Computed values

* TiI adsorbed on TiN(100) exposing both N and Ti atoms: rev-vdW-DF2 (remark: this method missed its lab check) ΔE_f (vs. Ti(s), HI(g), H₂(g)) -0.63 eV